Simulation summary

With RPBE, we obtain for a 2D slab of Sn₂ZrPtS₈ (remark: doubtful: it includes the strain energy of another functional's geometry) a mixing enthalpy ΔH_mix with respect to SnPtS₄ and SnZrS₄ in the same 2D structure of 30.34 meV atom⁻¹.